a Si dangling bond (backed by three O) near the interface of SiO2 on Si(001), 3.1 Å into the amorphous SiO2 from interface 1, total charge 0, reaction: Si• + HF → Si-F + H
functional: r²SCAN + transition-state theory with a kT/h prefactor
remark: one path at one site in one model; not checked against measurements
log10 of the ZPE-corrected forward rate constant in s⁻¹ at 125 °C: 4.3
log10 of the ZPE-corrected forward rate constant in s⁻¹ at 400 °C: 8.0

unsaturated Si bond on an Si atom bonded to one Ge, one O and one Si near the interface of HfO2/SiO2 on Si0.5Ge0.5(001) with the in-plane lattice constant of Si, 0.4 Å into the Si0.5Ge0.5 from interface 4, the lower (001) face of Si0.5Ge0.5 against SiO2, total charge -1, reaction: Si-H + H in a bond of the channel → bare Si + H2
functional: r²SCAN + transition-state theory with a kT/h prefactor
remark: one path at one site in one model; the bonds that change differ from those named; the same calculation in HSE06 missed its lab check
log10 of the ZPE-corrected forward rate constant in s⁻¹ at 125 °C: -3.3
log10 of the ZPE-corrected forward rate constant in s⁻¹ at 400 °C: 3.6
log10 of the ZPE-corrected reverse rate constant in s⁻¹ at 125 °C: 6.7
log10 of the ZPE-corrected reverse rate constant in s⁻¹ at 400 °C: 9.4

Si0.75Ge0.25(110)/SiO2 interface with Si0.75Ge0.25 pseudomorphically strained to Si, Si dangling bond (backed by three Si, a centre of the Pb family) near the interface, 0.7 Å into the Si0.75Ge0.25 from interface 2, total charge -1, reaction: Si-H + H in a bond of the channel → bare Si + H2
functional: HSE06 + transition-state theory with a kT/h prefactor
remark: one path at one site in one model; the bonds that change differ from those named; a higher saddle may be missing; a lower spin state wasn't relaxed; this method missed its lab check
log10 of the ZPE-corrected forward rate constant in s⁻¹ at 125 °C: 0.8
log10 of the ZPE-corrected forward rate constant in s⁻¹ at 400 °C: 6.0
log10 of the ZPE-corrected reverse rate constant in s⁻¹ at 125 °C: -1.2
log10 of the ZPE-corrected reverse rate constant in s⁻¹ at 400 °C: 4.8

threefold-coordinated Si atom with one dangling bond and three Si neighbours, near the interface between HfSiO4 and Si(001), 0.6 Å into the Si from interface 1, the upper (001) face of Si against HfSiO4, total charge 0, reaction: Si-H → H in one of that atom's back bonds
functional: RPBE + transition-state theory with a kT/h prefactor
remark: one path at one site in one model; the same calculation in HSE06 missed its lab check
log10 of the ZPE-corrected forward rate constant in s⁻¹ at 125 °C: -7.0
log10 of the ZPE-corrected forward rate constant in s⁻¹ at 400 °C: 1.3